{"formula": "Ca2HfO4", "sg": "Pbam, no. 55", "xc": "G0W0 from r2SCAN", "G0W0-corrected r2SCAN minimum direct band gap [eV]": 6.27, "r2SCAN-based G0W0 direct–fundamental gap difference [eV]": 0.00}
{"formula": "marcasite-type osmium diphosphide", "sg": "Pnnm, no. 58", "xc": "G0W0 from r2SCAN", "G0W0-corrected r2SCAN minimum direct band gap [eV]": 1.54, "r2SCAN-based G0W0 direct–fundamental gap difference [eV]": 0.34}
{"formula": "O5Sc2Sr2", "sg": "C2/m, no. 12", "xc": "G0W0 from r2SCAN", "G0W0-corrected r2SCAN minimum direct band gap [eV]": 5.86, "r2SCAN-based G0W0 direct–fundamental gap difference [eV]": 0.06}
{"formula": "potassium tetrachloroplumbate(II)", "sg": "Pbam, no. 55", "xc": "G0W0 from r2SCAN", "G0W0-corrected r2SCAN minimum direct band gap [eV]": 6.26, "r2SCAN-based G0W0 direct–fundamental gap difference [eV]": 0.44}
{"formula": "GeRbS3Tl", "sg": "C2/m, no. 12", "xc": "G0W0 from r2SCAN", "G0W0-corrected r2SCAN minimum direct band gap [eV]": 3.64, "r2SCAN-based G0W0 direct–fundamental gap difference [eV]": 0.38}
{"formula": "PbSnTe2", "sg": "R-3m, no. 166", "case": "start: r²SCAN", "xc": "G0W0 from r2SCAN", "G0W0-corrected r2SCAN minimum direct band gap [eV]": 0.75, "r2SCAN-based G0W0 direct–fundamental gap difference [eV]": 0.00}
{"formula": "MgIn2Cl4", "sg": "Pbam", "xc": "G0W0 from r2SCAN", "G0W0-corrected r2SCAN minimum direct band gap [eV]": 3.38, "r2SCAN-based G0W0 direct–fundamental gap difference [eV]": 0.00}
{"formula": "Bi4O17Sr8", "sg": "Cm, no. 8", "xc": "G0W0 from r2SCAN", "G0W0-corrected r2SCAN minimum direct band gap [eV]": 2.56, "r2SCAN-based G0W0 direct–fundamental gap difference [eV]": 0.21}